Computed values

Crystal & System & Theory & Remark & Result \\
\hline
an O vacancy near the interface of amorphous HfO2 on amorphous SiO2 & 0.3 Å into the amorphous HfO2 from interface 1, total charge 0, reaction: the O vacancy + H2 → 2 H on its cations & r2SCAN meta-GGA & one path at one site in one model; the H2 is bound to the site; the reactants have a lower arrangement; not checked against measurements & energy of the initial state relative to the neutral site alone and H2 in the gas 0.53 eV \\
O-vacancy defect near the interface of an amorphous Al$_{2}$O$_{3}$ film on amorphous In$_{3}$GaZn$_{2}$O$_{8}$ & 2.4 Å into the amorphous In3GaZn2O8 from interface 2, total charge 0, reaction: the O vacancy + H2 → 2 H on its cations & r2SCAN meta-GGA & one path at one site in one model; not checked against measurements & energy of the initial state relative to the neutral site alone and H2 in the gas 0.58 eV; energy of the transition state relative to the neutral site alone and H2 in the gas 1.95 eV; energy of the final state relative to the neutral site alone and H2 in the gas 1.04 eV \\
an O vacancy near the interface of amorphous SiO2 on β-Ga2O3(-201) & 1.0 Å into the β-Ga2O3 from interface 1, total charge 0, reaction: the O vacancy + H2 → 2 H on its cations & HISS & one path at one site in one model; a lower spin state wasn't relaxed; not checked against measurements & energy of the initial state relative to the neutral site alone and H2 in the gas 2.74 eV; energy of the final state relative to the neutral site alone and H2 in the gas -1.60 eV \\
ordinary Si–Si bond in the vicinity of the interface of nitrided SiO$_{2}$ with (001) silicon & 1.2 Å into the Si from interface 1, total charge 0, reaction: Si-Si + H2 → Si-H + H-Si & HSE06 hybrid DFT & one path at one site in one model; not checked against measurements & energy of the initial state relative to the neutral site alone and H2 in the gas 0.11 eV; energy of the transition state relative to the neutral site alone and H2 in the gas 2.33 eV; energy of the final state relative to the neutral site alone and H2 in the gas 1.08 eV \\